DFT results

Compound; Space group; Method; Remark; Formation enthalpy [eV atom⁻¹]
In₁₀N₂As₅PSb₂; Pm; r2SCAN; doubtful: it includes the strain energy of another functional's geometry; -0.12
ScAlGe; P4/nmm; LDA; doubtful: it includes the strain energy of another functional's geometry; -0.58